Simulation summary

Sn4SiGe3 (R3m) was studied in DFT-r2SCAN, where its volume equals 28.5 Å³ per atom.
Within DFT-r2SCAN, SrZnInCdGa (C2) is found to have a volume of 23.7 Å³ per atom.
As₄Cd₂SiSn (I4̄2m) was studied in DFT (LDA), where its formation energy equals -0.04 eV/atom.
AlB2N3 (I-4m2) (+2.25% biaxial strain in the (110) plane) was studied in HSE06+BSE, where its lowest direct exciton binding energy equals 0.313 eV and its refractive index at λ = 589 nm from the Bethe–Salpeter equation equals 2.194.
Within BLYP, MgSeO4 (Pmn21) is found to have a computed band gap Eg of 3.44 eV.
Within DFT-r2SCAN, GeO₄Sn (Cmmm) (+3% biaxial strain in the (001) plane, other dimensions held) is found to have a mean distance to the closest neighbouring atom of 1.966 Å, a smallest first-neighbour distance of germanium of 1.946 Å and a d_max from Ge to its first coordination shell of 1.955 Å.
Within DFT-r2SCAN, CsMgBeCl5 (P1) is found to have a Voigt–Reuss–Hill shear modulus of 5.50 GPa, a modulus of elasticity (Hill average) of 13.85 GPa, a highest Γ-point phonon frequency of the simulation cell of 634.9 1/cm, a νH of 0.260, a speed of sound (longitudinal, polycrystalline) of 2.612 km/s and a transverse sound velocity vt of the polycrystalline aggregate of 1.487 km/s.
In₃Pd₂ (P3̄m1) was studied in TM, where its computed band gap Eg equals 0.00 eV.
Within DFT-PBEsol, Cl₂IPZn₃ (Pm) is found to have an electron band mass of 0.24 m₀.
Within MS-PBEl, CaZnCuGe2 (I-4m2) is found to have a density of states within about 0.2 eV of the Fermi energy of 0.197 states/eV per atom.
Within r²SCAN+rVV10, HfVW₂ (Cmmm) is found to have a volume of 16.1 Å³ per atom.
Within DFT-PBEsol, AgS₂Sc (C2) (remark: without LO-TO splitting) is found to have a maximum zone-center phonon frequency (no LO-TO splitting) of 317 1/cm.